compound; symmetry; method; result
Sn6CuAu5; #164; DFT (PBEsol); "elastic stiffness c33 166.1 GPa; elastic stiffness c44 33.89 GPa"
AlInO3; #161; DFT (PBEsol); "elastic stiffness c33 251.0 GPa; elastic stiffness c44 93.60 GPa; highest phonon frequency at q = 0 for the cell used in the calculation 676.4 1/cm; polycrystalline Poisson's ratio ν (Hill average) 0.263; polycrystalline P-wave velocity 7.165 km/s; transverse sound velocity vt of the polycrystalline aggregate 4.061 km/s"
Al3NiPd; #156; DFT-LDA; "elastic stiffness c33 292.6 GPa; elastic stiffness c44 85.11 GPa"
Co2LaGe; #166; DFT-LDA; "elastic stiffness c33 151.9 GPa; elastic stiffness c44 23.28 GPa; polycrystalline Poisson's ratio ν (Hill average) 0.335; polycrystalline P-wave velocity 4.568 km/s; transverse sound velocity vt of the polycrystalline aggregate 2.276 km/s; Debye temperature from elastic constants 296.6 K"
Li4PH; I41/a; DFT (PBEsol); "elastic stiffness c33 78.84 GPa; elastic stiffness c44 22.49 GPa; highest phonon frequency at q = 0 for the cell used in the calculation 927.0 1/cm; polycrystalline Poisson's ratio ν (Hill average) 0.307; polycrystalline P-wave velocity 6.455 km/s; transverse sound velocity vt of the polycrystalline aggregate 3.406 km/s"
LaCsNF; #160; RPBE; "elastic stiffness c33 71.10 GPa; elastic stiffness c44 12.69 GPa"
Si6Ge5Sn; #156; DFT (PBE); "elastic stiffness c33 149.4 GPa; elastic stiffness c44 43.93 GPa; polycrystalline Poisson's ratio ν (Hill average) 0.225; estimated Vickers hardness (empirical correlation) 6.935 GPa"
SrBaF4; #166; DFT (PBEsol); "elastic stiffness c33 109.7 GPa; elastic stiffness c44 32.82 GPa"
BiAu2In; #187; DFT (PBEsol); "elastic stiffness c33 150.1 GPa; elastic stiffness c44 26.13 GPa; polycrystalline Poisson's ratio ν (Hill average) 0.405"
MoCrCN; #187; r2SCAN meta-GGA; "elastic stiffness c33 852.9 GPa; elastic stiffness c44 260.7 GPa; polycrystalline Poisson's ratio ν (Hill average) 0.217; polycrystalline P-wave velocity 9.391 km/s; transverse sound velocity vt of the polycrystalline aggregate 5.646 km/s; Debye temperature from elastic constants 889.4 K"
HfBe5; #191; DFT (PBE); "elastic stiffness c33 284.4 GPa; elastic stiffness c44 163.2 GPa; polycrystalline Poisson's ratio ν (Hill average) 0.144; polycrystalline P-wave velocity 6.942 km/s; transverse sound velocity vt of the polycrystalline aggregate 4.475 km/s; Debye temperature from elastic constants 675.3 K"
Pb3SSeTe; #156; DFT (PBE); "elastic stiffness c33 66.59 GPa; elastic stiffness c44 39.44 GPa; polycrystalline Poisson's ratio ν (Hill average) 0.257; polycrystalline P-wave velocity 3.222 km/s; transverse sound velocity vt of the polycrystalline aggregate 1.844 km/s; Debye temperature from elastic constants 194.8 K"
ZrHf3P4I4; #156; PBE+D3(BJ); "elastic stiffness c33 48.05 GPa; elastic stiffness c44 14.26 GPa; highest phonon frequency at q = 0 for the cell used in the calculation 329.4 1/cm; ZrPI–HfPI mixing energy (P3m1 endmembers as reference) 0.213 meV per atom; polycrystalline Poisson's ratio ν (Hill average) 0.203"
HfTiN2; P4/nmm; DFT (PBE); "elastic stiffness c33 509.5 GPa; elastic stiffness c44 132.0 GPa; polycrystalline Poisson's ratio ν (Hill average) 0.238; polycrystalline P-wave velocity 6.964 km/s; transverse sound velocity vt of the polycrystalline aggregate 4.083 km/s; Debye temperature from elastic constants 610.1 K"
Ga3In2PAs4; #119; DFT (PBEsol); "elastic stiffness c33 99.98 GPa; elastic stiffness c44 46.19 GPa; polycrystalline Poisson's ratio ν (Hill average) 0.266; estimated Vickers hardness (empirical correlation) 5.479 GPa; polycrystalline P-wave velocity 4.651 km/s; transverse sound velocity vt of the polycrystalline aggregate 2.626 km/s"
WSi3C4; #156; DFT (PBE); "elastic stiffness c33 506.6 GPa; elastic stiffness c44 110.3 GPa; polycrystalline Poisson's ratio ν (Hill average) 0.227; polycrystalline P-wave velocity 8.387 km/s; transverse sound velocity vt of the polycrystalline aggregate 4.983 km/s; Debye temperature from elastic constants 735.8 K"